First-principles data

[r²SCAN] Y2Mn3FeSi4 (space group P-4m2), +1.5% shear strain between [001] and [110] (remark: doubtful: the run may have ended in a false, metastable or unconverged electronic or spin state): electronic density of states near the Fermi level (within about 0.2 eV) = 0.530 states/eV per atom, spin polarization P close to the Fermi level = -32.77 %, maximum atom-resolved spin moment = 2.495 μ_B
[GGA-PBEsol] tetragonal CrNb8 (space group I4/mmm, tetragonal): electronic density of states near the Fermi level (within about 0.2 eV) = 1.325 states/eV per atom